Computed values

- ZrHfO₄ (I-4m2): hybrid DFT (HSE06) calculated smallest direct gap 5.944 eV